{"compound": "CrVO5", "space_group": "P21/m", "method": "r2SCAN+U+rVV10", "shear modulus [GPa]": 61, "Young's modulus [GPa]": 149}
{"compound": "CsBa3(CN2)(N3)F4", "space_group": "P-42m", "method": "r2SCAN+rVV10", "shear modulus [GPa]": 16, "Young's modulus [GPa]": 42}
{"compound": "CaF2-type CoSi2", "method": "r2SCAN", "shear modulus [GPa]": 80, "Young's modulus [GPa]": 211, "measured": "Young's modulus 160 GPa"}
{"compound": "La5Bi3", "space_group": "P6_3/mcm", "method": "r2SCAN+rVV10", "shear modulus [GPa]": 29, "Young's modulus [GPa]": 73}
{"compound": "BaRh4Al4", "space_group": "P4/nmm", "method": "r2SCAN+rVV10", "shear modulus [GPa]": 45, "Young's modulus [GPa]": 108}
{"compound": "ordered LiSrSc0.5Ga0.5N2", "space_group": "P2_1", "method": "r2SCAN", "shear modulus [GPa]": 59, "Young's modulus [GPa]": 145}
{"compound": "LuZr2TaPbC3", "space_group": "P6_3mc", "method": "r2SCAN", "shear modulus [GPa]": 101, "Young's modulus [GPa]": 249}
{"compound": "Ta2NbB6", "space_group": "P6/mmm", "method": "PBEsol", "shear modulus [GPa]": 216, "Young's modulus [GPa]": 527}
{"compound": "ordered Mg0.25Cd0.25Zn0.5Se", "space_group": "I-4", "method": "r2SCAN", "shear modulus [GPa]": 22, "Young's modulus [GPa]": 58}
{"compound": "LiMgCd3Zn3InS9", "space_group": "Pm", "method": "r2SCAN+rVV10", "shear modulus [GPa]": 18, "Young's modulus [GPa]": 48}
{"compound": "TmTa2Pt15Sn2", "space_group": "I4/mmm", "method": "r2SCAN", "shear modulus [GPa]": 87, "Young's modulus [GPa]": 232}
{"compound": "Co8Ga7Ge5", "space_group": "P3m1", "method": "r2SCAN", "shear modulus [GPa]": 79, "Young's modulus [GPa]": 205}
{"compound": "FeCrO(PO4)", "space_group": "C2/c", "method": "r2SCAN+U", "shear modulus [GPa]": 83, "Young's modulus [GPa]": 212}
{"compound": "TlInSe2", "space_group": "R-3m", "method": "r2SCAN+rVV10", "shear modulus [GPa]": 23, "Young's modulus [GPa]": 59}
{"compound": "LiCuTe", "space_group": "F-43m", "method": "r2SCAN+rVV10", "shear modulus [GPa]": 25, "Young's modulus [GPa]": 65}
{"compound": "CoNi3As8", "space_group": "R-3", "method": "r2SCAN", "shear modulus [GPa]": 64, "Young's modulus [GPa]": 165}